First-principles data

gaseous AlCl2(NH3), name: amminedichloroaluminium | G0W0@ωB97X-D3(BJ)//ωB97X-D3(BJ) (remark: not checked against measurements) | binding energy of occupied level 7, counted from the highest, with levels of like energy grouped 15.9 eV | binding energy of occupied level 8, counted from the highest, with levels of like energy grouped 19.2 eV | binding energy of occupied level 9, counted from the highest, with levels of like energy grouped 24.2 eV | binding energy of occupied level 10, counted from the highest, with levels of like energy grouped 30.4 eV
α-Al2O3, Al vacancy complexed with substitutional Ga on the Al site (VAl–GaAl), charge 0, spin 3/2, about C1 symmetry, nucleus: Ga with 6 O at 1.87 to 2.06 Å, part of the defect, 2.03 Å from the atom with the most spin | r²SCAN on HSE06 geometries (remark: a state with opposed spins is lower; the ground state is unsure) | ⁶⁹Ga nuclear quadrupole coupling eQV_zz/h 13.1 MHz | Voronoi spin population of the atom -0.005 electrons
Al(N(CH3)2)Cp adsorbed on Al-terminated NiAl(100) | rev-vdW-DF2 (remark: this method missed its lab check; an adsorbate's ring lies on the surface, and has nearly left its metal) | formation energy ΔEf with respect to solid aluminum and gaseous CH4, NH3 and H2 4.38 eV
diamond (C), native C interstitial complexed with a native C interstitial (C_{i}–C_{i}), charge 0, C1 symmetry, local vibrational mode: the 2nd highest of 5 found about its light atoms | PBEsol at r²SCAN's lattice (remark: the defect has a further local mode, which wasn't calculated) | harmonic frequency 1838 cm-1
heavily doped InAs (F-43m) with 1.56% substitution of As by N ([N] = 2.8×10²⁰ cm⁻³), periodic array of neutral dopants, at the undoped r2SCAN+rVV10 lattice | DFT-r2SCAN (remark: not checked against measurements) | ⟨Δa/a⟩ expected on full cell relaxation -0.282 % | (Δa/a)/N_dopant -10.17 Å3 | calculated shift in band-gap energy when only the dopants' lattice strain is included 0.047 eV
4H-SiC, substitutional Sc on the Si site complexed with substitutional B on the C site (ScSi–BC), in its lowest form at each charge | DD-r²SCAN (remark: not checked against measurements) | relaxation volume at charge -1, Fermi level at the top of the valence band 13.6 Å3 | trace of the relaxation volume tensor for q = -1, EF at the CBM 13.1 Å3 | dE_f/dε_∥ ((001) biaxial strain, tension positive, charge state -1, EF = E_VBM) -343 meV/% | strain sensitivity of the defect formation energy under [100] uniaxial tensile stress, signed minimum over orientations (q = -1, Fermi level at VBM) -188 meV/% | upper limit over orientations of the formation energy vs. tensile strain slope, uniaxial stress along [100], charge -1, Fermi energy at the valence band edge -112 meV/%
amorphous In-Ga-Zn oxide (In:Ga:Zn = 2:1:3), Zn atom (neighbours O at 1.89, 1.93, 2.10 and 2.12 Å; nearest metal Zn at 2.89 Å; 2.23 Å from the defect) at an O vacancy holding one H (charge 0; as H on metal; the missing O was bonded to 1 In and 2 Zn; nearest metals Zn at 1.9 Å, In at 2.2 Å, Zn at 2.2 Å, In at 2.8 Å and Zn at 3.1 Å) | DFT-r2SCAN (remark: a learned potential made the glass; it may ionize in a larger cell; this form is never the stable one in HSE06) | s-orbital spin population in the atom's PAW sphere 0.004 electrons | on-site p spin magnetisation within the PAW radius 0.017 electrons | d component of the site-projected spin magnetisation (PAW sphere) 0.020 electrons
indium gallium oxide (amorphous, 1 In per 2 Ga), O atom (bonded to 1 In and 2 Ga; 3.85 Å from the defect) at an O vacancy (charge +2; the missing O was bonded to 2 In and 1 Ga; nearest metals In at 2.1 Å, Ga at 2.2 Å, In at 2.5 Å, In at 2.9 Å and In at 3.1 Å) | DFT-r2SCAN (remark: such values missed their lab check; a learned potential made the glass; includes a lasting rearrangement of the glass) | ¹⁷O QCC (C_Q) 4.06 MHz | EFG asymmetry parameter η 0.51